Simulation summary

## K4ZnCdPbSn (Cm)
r2SCAN results
K4Zn2PbSn–K4Cd2PbSn mixing energy (Amm2 endmembers as reference): 1.469 meV per atom